Calculated properties

When thermal ALD of NiSi on Ni/Si-terminated NiSi(010) (axes b < a < c) from Ni(dmap)2, then SiH2Cl2 (doses: 10 Pa for 2 s then 100 Pa for 10 s, with 5 s purges, dmap: 1-dimethylamino-2-propoxide) is calculated with a mean-field microkinetic model on optB88-vdW//rev-vdW-DF2 (worse than guessing on published processes) (remark: this model missed its lab check; growth from the precursor alone may be false; the precursor already loosens a ligand as it lands; the model has no sink for the precursor's carbon, so any that stays limits growth; saturation is unsure, as dense layers rebuild the surface; unlimited, CVD-like growth from an endless supply of gas, with solid C favoured; the amount may depend on the film's assumed reach), the net areal density of Ni atoms added per cycle at 300 °C is 36 atoms/nm² and the net areal density of Si atoms added per cycle at 300 °C is 36 atoms/nm².